Simulation summary

With HSE12, we obtain for monoclinic Ba2V3O9 [P21] (-1% biaxial strain in the (001) plane) a maximum atom-resolved spin moment of 0.787 Bohr magnetons, a strain energy of 1.147 meV/atom and an average in-plane normal stress (+ tensile, − compressive) of -1.228 GPa.

Calculations on ZrTa3SiGe3Te4 [Cm] with GGA-PBEsol yield an electronic DOS in a window of about ±0.4 eV centered on the Fermi energy of 0.414 states/eV per atom.